First-principles data

r2SCAN+rVV10 run on In3GaSnSe3S (Pa-3) finished: magnetization M = 0.0 Bohr magnetons per atom
r2SCAN+rVV10 run on PbMg6Se8 (Fm-3m) finished: magnetization M = 0.0 Bohr magnetons per atom